DFT results

According to HSE06 with spin–orbit coupling, Al0.3125Ga0.6875N/Al0.75Ga0.25N on AlN(0001) (remark: this method failed a lab check: barrier for holes) has a valence band offset ΔEv (positive if lower in Al₀.₇₅Ga₀.₂₅N) of 0.488 eV. According to r2SCAN+rVV10, a film of trigonal GeO₂(101̄0) on cubic Al(111) (remark: this method missed its lab check) has a bulk static εr of the film material along the surface normal of 6.02 and a bulk high-frequency dielectric constant of the film material along the film normal of 2.99.